Formula & Space group & Functional & D_calc [g/cm3] & E_hull (compound itself excluded from the hull) [meV/atom] \\
\hline
CuTi16V7O40 & P-1 & r²SCAN+U & 4.43 & 38 \\